Computed values

Within r²SCAN, MgZnO2 (Pmc2₁) with In replacing 3.12% of the Mg atoms, a dopant density of 6.6×10²⁰ cm⁻³ (ordered alloy, periodic array of neutral dopants, at the undoped r2SCAN lattice, no spin-orbit coupling) (remark: not checked against measurements) is found to have a relative band velocity at E_F (doped/undoped, with the dopant-array band-folding correction) of 0.93, an unfolded spectral weight at the Fermi level of 76 %, an In contribution to the band at the Fermi level of 15 % and a contribution of the replaced host atom to the band at the Fermi surface before doping of 0.3 %.